DFT-PBEsol run on In₅P₂As₃ in Imm2 finished: volume = 27.1 Å³ per atom